Relaxed structures from a DFT study of Sc on Mg's site next to interstitial H in MgO (Fm-3m)

They can include metastable forms and reference structures, such as a clean host or a free molecule. Learned potentials proposed many of the starting structures, and made any amorphous part.

A periodic cell (HMg79O80Sc), relaxed in r2SCAN:
161
Lattice="4.2038 8.4076 -8.4076 8.4076 8.4076 4.2038 8.4076 -8.4076 4.2038" pbc="T T T"
Mg 4.211 6.314 -6.303
O 6.306 6.303 -6.308
Mg 6.313 8.404 -6.312
O 8.405 12.607 -6.304
O 8.535 10.381 -4.333
O 8.405 2.102 -4.203
Mg 10.509 2.1 -4.203
O 2.13 4.208 -4.174
Mg 4.209 4.206 -4.194
O 6.305 4.205 -4.202
Mg 8.403 4.204 -4.206
O 10.501 4.201 -4.211
O 4.211 6.308 -4.2
Mg 6.306 6.306 -4.203
O 8.407 6.3 -4.208
Mg 10.513 6.3 -4.208
O 6.31 8.408 -4.201
Mg 8.428 8.381 -4.227
O 10.537 8.377 -4.209
Mg 10.534 10.488 -4.225
O 10.51 12.608 -4.198
Mg 12.609 12.613 -4.202
Mg 6.306 0.01 -2.104
O 8.411 0.008 -2.103
Mg 10.524 0.01 -2.1
O 12.622 0.008 -2.102
O 2.101 2.1 -2.099
Mg 4.203 2.103 -2.101
O 6.307 2.103 -2.103
Mg 8.41 2.104 -2.104
O 10.511 2.103 -2.105
Mg 12.615 2.106 -2.104
O 14.718 2.105 -2.103
O 4.211 4.202 -2.093
Mg 6.306 4.205 -2.099
O 8.405 4.204 -2.105
Mg 10.499 4.206 -2.115
O 12.582 4.207 -2.131
Mg 14.696 4.221 -2.126
O 6.305 6.302 -2.098
Mg 8.404 6.307 -2.103
O 10.5 6.307 -2.106
Mg 12.601 6.313 -2.11
O 14.707 6.333 -2.128
Mg 16.811 6.303 -2.098
O 8.401 8.409 -2.105
Mg 10.508 8.406 -2.108
O 12.606 8.415 -2.103
Mg 14.707 8.416 -2.109
O 16.811 8.405 -2.093
Mg 8.428 10.487 -2.127
O 10.506 10.515 -2.104
Mg 12.606 10.512 -2.099
O 14.702 10.513 -2.093
Mg 16.802 10.507 -2.092
Mg 10.534 12.63 -2.082
O 12.614 12.615 -2.098
Mg 14.708 12.612 -2.099
O 14.567 4.349 -0.115
Mg 6.312 -2.094 0.007
O 8.411 -2.071 0.03
Mg 10.519 -2.094 0.008
Mg 0.002 0 0.001
O 2.102 -0.003 -0.004
Mg 4.205 -0.008 -0.009
O 6.309 -0.003 -0.011
Mg 8.413 0.008 0.007
O 10.515 0.007 0.001
Mg 12.615 0.001 0.003
Mg 2.103 2.1 0
O 4.207 2.098 -0.006
Mg 6.314 2.101 -0.007
O 8.415 2.104 -0.009
Mg 10.51 2.102 -0.005
O 12.618 2.106 0.001
Mg 14.74 2.079 -0.024
Mg 4.206 4.202 0.004
O 6.308 4.203 0
Mg 8.406 4.205 -0.003
O 10.5 4.206 -0.004
Mg 12.564 4.222 -0.04
Mg 16.838 4.176 -0.022
Mg 6.303 6.299 0.01
O 8.405 6.305 0.001
Mg 10.497 6.318 -0.004
O 12.576 6.339 -0.004
O 16.812 6.299 0.005
Mg 18.918 6.303 0.006
Mg 14.693 6.351 -0.038
Mg 8.401 8.409 0.001
O 10.497 8.417 -0.001
Mg 12.597 8.418 -0.003
O 14.709 8.416 0
Mg 16.816 8.408 0
O 18.917 8.408 0.002
Mg 10.506 10.514 0.002
O 12.609 10.511 0.003
Mg 14.709 10.512 0.002
H 15.777 3.139 1.037
Sc 14.785 4.13 2.027
Mg 6.303 -4.207 2.11
O 8.408 -4.206 2.109
Mg 10.52 -4.204 2.113
Mg 4.204 -2.109 2.092
O 6.306 -2.111 2.096
Mg 8.409 -2.095 2.109
O 10.508 -2.106 2.108
Mg 12.607 -2.107 2.107
O 4.208 -0.033 2.067
Mg 6.311 -0.004 2.096
O 8.412 0.004 2.104
Mg 10.502 -0.009 2.104
O 12.584 -0.028 2.108
Mg 14.695 -0.025 2.121
Mg 4.226 2.079 2.074
O 6.337 2.098 2.07
Mg 8.412 2.101 2.095
O 10.502 2.103 2.102
Mg 12.565 2.064 2.12
Mg 6.31 4.197 2.1
O 8.409 4.205 2.102
Mg 10.497 4.205 2.1
O 12.606 4.196 2.093
O 6.305 6.296 2.112
Mg 8.405 6.305 2.104
O 10.506 6.305 2.101
Mg 12.598 6.315 2.092
O 14.719 6.308 2.093
O 18.947 6.335 2.107
Mg 16.854 6.351 2.12
O 8.406 8.406 2.105
Mg 10.505 8.41 2.101
O 12.611 8.408 2.101
O 14.567 1.987 2.248
O 16.929 4.348 2.247
O 8.408 -6.308 4.202
Mg 8.402 -4.205 4.199
O 10.509 -4.206 4.203
O 8.408 -2.106 4.199
Mg 10.508 -2.098 4.202
O 12.61 -2.109 4.21
Mg 8.41 -0.005 4.203
O 10.503 0.003 4.203
Mg 12.603 -0.008 4.214
O 14.707 -0.029 4.235
O 8.41 2.104 4.204
Mg 10.499 2.101 4.213
O 12.577 2.099 4.237
O 16.809 2.105 4.2
O 10.505 4.205 4.202
Mg 12.598 4.195 4.212
O 14.719 4.195 4.206
Mg 16.853 4.221 4.25
O 8.409 6.306 4.204
Mg 10.507 6.305 4.201
O 12.615 6.292 4.188
Mg 14.693 2.063 4.251
Mg 14.71 -0.014 6.318
O 14.709 2.098 6.315
Mg 16.816 2.097 6.309
O 12.609 4.203 6.304
